{"formula": "Na₃TaF₈", "sg": "C2/c, no. 15", "case": "biaxially strained by +2% in the (100) plane", "xc": "B1WC", "theoretical smallest direct gap [eV]": 6.813}
{"formula": "delafossite CuInO2", "sg": "R-3m", "xc": "HISS", "theoretical smallest direct gap [eV]": 3.693, "hole mass (harmonic mean over directions) [m_e]": 2.282}